Computed values

| crystal | space group | system | theory | remark | result |
|---|---|---|---|---|---|
| NiFeMn | I4mm | (110) surface, t_film = 6.9 Å | DFT-PBE | not the ground state | density of states within about 0.2 eV of the Fermi energy 1.158 states/eV per atom; spin polarisation near the Fermi level -26.36 %; largest local spin magnetic moment μ_spin 3.600 μB |
| ordered Ba0.5Sr0.5Cl2 | P4/mmm | - | DFT (LDA) | - | enthalpy of mixing ΔH_mix from the Fm-3m end members SrCl2 and BaCl2 7.335 meV atom⁻¹ |
| TaHf2C3 | P-3m1 | v_C[0] defect (next to 3 Hf and 3 Ta), 24-atom supercell | DFT-PBEsol | - | mean radial shift ⟨Δr⟩ of the defect's first neighbours (negative if inward) 0.067 Å; maximum host-atom displacement Δr_max 0.083 Å |
| MoSSe | - | 2D form | DFT-r2SCAN | doubtful | ionization potential (IP) 6.19 eV |